We ran r²SCAN on NiV2S4 (C2/m) and found that its volume is 16.1 Å³/atom.